DFT-r2SCAN gives Hf3Si5C4Ge4 (P3m1) (at 5 GPa) a calculated energy gap of 0.0 eV.

HSE06@PBE gives Mg3ZnO4 (Cmmm, No. 65) (-1% biaxial strain in the (001) plane) a calculated energy gap of 5.4 eV.

DFT (LDA) predicts that a two-dimensional structure of GeSb2S2Te2 (+0.8% biaxial strain in its plane) has a calculated energy gap of 0.7 eV.

DFT-r2SCAN gives wurtzite SiGe (P63mc, No. 186) (+1.2% uniaxial strain along [11-20]) a calculated energy gap of 0.5 eV. As measured, Si0.5Ge0.5 (alloy, amorphous) has an optical gap of 1.43 eV (film, hydrogenated a-Si,Ge:H, about 50 at.% Ge, magnetron sputtered, Tauc plot).

DFT-HSE06 gives a two-dimensional structure of cuprous iodide (CuI) a calculated energy gap of 3.4 eV.

rSCAN predicts that La2FeAlO6 (P4/mmm, No. 123) (at 6 GPa) has a calculated energy gap of 0.0 eV.

DFT-PBE gives PbSi5C5Sn (Pm, No. 6) a calculated energy gap of 0.0 eV.

HSE06@PBE gives HfZr3Se8 (P-42m) a calculated energy gap of 1.5 eV.